Simulation summary

free-standing Hf0.5Zr0.5O2 slab (parent phase: polar orthorhombic Pca21, orientation: (101), cation layers: 6), P along c, Hf and Zr ordered on alternate planes, F⁻ adsorption on the positive side and F-for-O substitution on the negative side, 1 of each per 37 Å² by LDA on r2SCAN+rVV10 geometries (remark: not checked against measurements; the bare film is only metastable) → formation energy per surface charge pair from the bare film and HF, with H2O as byproduct (negative values are favorable) -4.243 eV
gas-phase abstraction Si(CH3)3(N(CH3)2) + Cl → Si(CH2)(CH3)2(N(CH3)2) + HCl by ωB97M-V//ωB97X-D3(BJ) (remark: this method missed its lab check on activation energies; the saddle lies below the separated products) → enthalpy of activation at 298 K (doublet pathway, from separated reactants) -19.6 kJ mol⁻¹
O_i at the a-SiO2/a-InGaZnO4 interface (model no. 2), depth of 1.9 Å in amorphous SiO2 from interface 2, 1 O neighbor(s) in charge state +1, 1 In and 1 Si neighbor(s) in charge state -2 by HSE (remark: one site in one model; includes a wider rearrangement of the stack; the defect moves or rebonds away from this site; not converged with the cell's size; this method missed its lab check; includes rebonding) → ΔQ between the relaxed geometries of charge states 0 and -2 27.9 amu^½ Å
β-Si3N4(0001) surface terminated with 6.0 NH2 and 6.0 NH per nm², band of the N-H stretch of hydrogen-bonded NH2 bonded to Si (one mode per cell) at the reacting site after the step N-HfCl2(NH2)* + NH3 → N-HfCl(NH2)2* + HCl (earlier: HfCl4 binds at N-H and loses Cl as HCl, then NH3 replaces the grafted group's Cl with NH2, releasing HCl), simulation cell of 1.5 nm² by r2SCAN+rVV10 (remark: not checked against measurements; the product may have lower forms) → absolute IR intensity A per cell (E-field perpendicular to the surface) 28 km/mol